First-principles data

## Ba5SrSO5 (space group Cm)
DFT-HSE06 results
mean distance from O to its 6 nearest neighbours: 2.802 Å
mean distance from S to its 6 nearest neighbours: 3.047 Å

## LaCaBa(100) surface (space group P4/nmm, tetragonal), 9.8 Å thin film
DFT-HSE06 results
work function: 2.53 eV

## Ta5CN4 (space group P-6m2, hexagonal), B_N defect (site 2 of 2), 1 of 16 replaced
DFT-r2SCAN results
substitution energy: 3.39 eV

## Rh2CuAl8 (space group C2/m), neutral Cu-on-Rh antisite, 33-atom cell, from the pure elements
DFT-HSE06 results
remark: doubtful: it includes the strain energy of another functional's geometry
formation energy: 2.50 eV